DFT results

Formula & Case & Functional & Remark & Result \\
\hline
Lu-doped tetragonal (P42/nmc) ZrO$_{2}$ with Lu on 12.5% of cation sites and compensating vacancies on 3.12% of O sites & zero pressure, one Zr$_{28}$Lu$_{4}$O$_{62}$ SQS & LDA & not checked against measurements & orientationally averaged ε$_{∞}$ 5.44 \\
gaseous AsCl3 & name: arsenic trichloride & r2SCAN-D4//ωB97X-D3(BJ) & this method's mean absolute error is over its lab check's limit & ionization energy without geometry relaxation 10.54 eV \\